When the initial uptake of MoF6 with no inhibitor on bare Mo(110) versus β-Si3N4(0001) with 6.0 Si-H and 6.0 NH per nm² (precursor pressure at the surface 10 Pa) is calculated with transition-state theory on optB88-vdW//r²SCAN+rVV10 (no better than guessing on published processes) (remark: r2SCAN+rVV10 missed its lab check on sticking probabilities; first steps on ideal surfaces, not a film's selectivity; the limits are for a further step that takes 1 s or no time; this approach missed its lab check on selectivity; uptake on H-terminated Si3N4 is rough; uptake on Mo(110) may be too high), the lower limit of log10 of the uptake rate on molybdenum (110) over that on hydrogen-terminated Si3N4 at 250 °C is 0.0, the lower limit of log10 of the uptake rate on molybdenum (110) over that on hydrogen-terminated Si3N4 at 400 °C is 7.4, the lower limit of log10 of the uptake rate on molybdenum (110) over that on hydrogen-terminated Si3N4 at 550 °C is 6.7, the upper limit of log10 of the uptake rate on Mo(110) over that on H-terminated Si3N4 at 250 °C is 19.4, the upper limit of log10 of the uptake rate on Mo(110) over that on H-terminated Si3N4 at 400 °C is 18.8 and the upper limit of log10 of the uptake rate on Mo(110) over that on H-terminated Si3N4 at 550 °C is 18.5.